First-principles data

[DFT (r2SCAN)] RbMgSb (P4/nmm): calculated minimum direct energy gap = 1.530 eV